| Crystal | System | Functional | Remark | Initial-state Zn 1s binding energy relative to the average for zinc in the defect-free film [eV] | Initial-state contribution to the Zn 1s binding energy shift, referenced to the same atom with no defect present [eV] |
|---|---|---|---|---|---|
| InGaZnO4 with an amorphous structure | Zn atom (bonded to 5 O; to 4 O without the defect; 4.00 Å from the defect) at interstitial H (charge -1; as H on metal; nearest metals Zn at 1.8 Å, In at 2.0 Å, Ga at 2.8 Å, Ga at 3.1 Å and In at 3.2 Å) | r2SCAN meta-GGA | not checked against measurements; a learned potential made the glass; usually not the lowest form at this charge; without the cell's charged background, about 0.2 eV higher per unit of positive charge; with the core hole its sign may differ | -0.27 | 0.25 |